Simulation summary

Ba2IrNbO6 in Fm-3m by HSE06 => calculated minimum direct energy gap 2.96 eV, calculated band-gap energy (incl. SOC) 2.75 eV, calculated direct gap E_g,dir with spin-orbit coupling included 2.81 eV
ScMoGa in #74 by r2SCAN => elastic stiffness constant C11 261 GPa, elastic stiffness constant C12 70.9 GPa, elastic stiffness constant C13 104 GPa, elastic stiffness constant C22 206 GPa, elastic stiffness constant C23 102 GPa, elastic stiffness constant C33 212 GPa
C10H10N4O in #2 by r2SCAN => band gap E_g neglecting spin-orbit coupling (r2SCAN) 3.07 eV
CoIr3 in #221 by r2SCAN => optical reflectivity R at 450 nm 75 %, optical reflectivity R at 550 nm 76 %, optical reflectivity R at 633 nm 77 %, optical reflectivity R at 650 nm 77 %
Ca2MnBr6 in #162 by r²SCAN+U+rVV10 => electron eff. mass (ab plane) 1.6 m0
K5NaCl6 in C2/m by r²SCAN+rVV10 shifted to the HSE06 gap => long-wavelength index of refraction 1.55, electronic part of the relative permittivity (ε_el) 2.41, index of refraction at 589 nm 1.57, long-wavelength birefringence 0.000, Δn(589 nm) 0.000, V-number 51
Ba2Ag2TeSF2 in #99 by r2SCAN => average Bader volume of Ag 20.4 Å3, average Bader volume of Ba 24.9 Å3, average Bader volume of Te 37.1 Å3, average Bader volume of S 27.4 Å3, average Bader volume of F 15.0 Å3
Na2VF6 in C2/m by r²SCAN+U => V magnetic moment 0.79 μ_B
FeCoPdPt in #119 by r2SCAN => bulk modulus B_0 200 GPa
antimony pentafluoride in #15 by r²SCAN+rVV10 => calculated minimum direct energy gap 4.82 eV, calculated band-gap energy (incl. SOC) 4.82 eV
SrNb(PO4)2 in #12 by r2SCAN => E(VB) − E(VB−1) in the spin channel of the valence-band maximum 2.87 eV
Cu2O(AsO4) in #58 by r2SCAN => nearest-neighbour bond length d(As–O) 1.68 Å, nearest-neighbour bond length d(Cu–O) 1.85 Å
C10H10CdCl2N2S2 in #15 by r²SCAN+rVV10 => energy above the hull (EAH) 203 meV/atom, cohesive energy per atom 4.64 eV/atom, volumetric mass density 2.01 g/cc
CsCe2S4 in #62 by r²SCAN+rVV10 => average Bader volume of Cs 34.6 Å3, average Bader volume of Ce 19.7 Å3, average Bader volume of S 32.0 Å3
CsLa(NH2)4 in #9 by r2SCAN => mean atomic volume 14 Å³ per atom
K3Ba2CeO6 in #12 by r2SCAN => calculated bandgap 0.0 eV
Zr2PtGa2 in #127 by r2SCAN => imaginary part of the dielectric constant due to interband transitions at 3 eV 16, imaginary part of the dielectric constant due to interband transitions at 5 eV 8.4
Ni5SiSb in #123 by r2SCAN => electronic density of states N(E_F) with SO coupling 0.55 per eV per atom
Ca5LaTl6 in #65 by r2SCAN => ħω_p 4.75 eV, rms electron group velocity at E_F 7.15 ×10⁵ m/s, resistivity–mean free path product (ρλ) 16.4 ×10⁻¹⁶ Ω m², lowest free-carrier plasma energy 3.92 eV, Drude plasma energy (maximum over directions) 5.23 eV, ρλ along the most favorable axis 13.9 ×10⁻¹⁶ Ω m²
In7RhGeO8 in #216 by r2SCAN => electron effective mass for density of states calculations 0.18 m0, N_C (300 K) 1.9e+18 cm^-3, splitting between the lowest and second-lowest conduction bands 2.49 eV, hole mass 4.8 m0, m*_DOS,h 25 m0, effective density of states in the valence band at 300 K 3.2e+21 cm^-3
C25H20Cl4O8S4Si in I-4 by r²SCAN+rVV10 => ΔE(VB1–VB2) 0.00 eV
TaCuZn2 in #99 by r2SCAN => ρ × λ (worst axis) 14.4 ×10⁻¹⁶ Ω m²
AuTi3S6 in #148 by r2SCAN => optical reflectivity R at 450 nm 30 %, optical reflectivity R at 550 nm 38 %, optical reflectivity R at 633 nm 33 %, optical reflectivity R at 650 nm 33 %
C16H17BrClNO2 in #2 by r²SCAN+rVV10 => electron effective mass for density of states calculations 5.8 m0, N_C (300 K) 3.5e+20 cm^-3, splitting between the lowest and second-lowest conduction bands 0.00 eV, hole mass 27 m0, m*_DOS,h 12 m0, effective density of states in the valence band at 300 K 1e+21 cm^-3
LaAl7 in #225 by r2SCAN => La 5d orbital occupancy per atom 3.2, La 5d-band center vs. E_F (occupied states) -2.65 eV, La 4f orbital occupancy per atom 0.2, La 4f-band center vs. E_F (occupied states) -1.45 eV, Al 3p orbital occupancy per atom 1.9, Al 3p-band center vs. E_F (occupied states) -3.75 eV
La2NiAu3 in #25 by r2SCAN => V_zz(Ni) -5.85 ×10²¹ V/m², EFG asymmetry parameter η at the Ni site 0.72, size of the Ni NMR quadrupolar coupling C_Q 22.9 MHz, Ni NQR frequency ν_NQR (highest line) 12.4 MHz
MgCrIr4Ga2 in #123 by r2SCAN => total magnetic moment per atom 0.0 μB/atom
Sr2PdPt3Sb4 in #115 by r2SCAN => average Bader volume of Sr 19.3 Å3, average Bader volume of Pd 21.6 Å3, average Bader volume of Pt 26.2 Å3, average Bader volume of Sb 23.8 Å3
Ba2HgS3 in #62 by r²SCAN+rVV10 => modulus of rigidity 25.6 GPa, elastic modulus (E) 64.9 GPa, Poisson ratio (ν) 0.27, volumetric mass density 5.67 g/cc, bulk modulus under hydrostatic loading 46.9 GPa, universal anisotropy index A^U 0.14; vs lab value: density = 5.59 g/cm³ (measured density)
RbGaBr4 in #62 by r²SCAN+rVV10 => size of the Ga NMR quadrupolar coupling C_Q 3.20 MHz, Ga NQR frequency ν_NQR (highest line) 1.76 MHz
LiWF6 in #2 by r²SCAN+U => mean atomic volume 13 Å³ per atom
V6GaSb in Amm2 by r2SCAN => saturation magnetization 0.097 T, Fermi-level spin polarization 5 %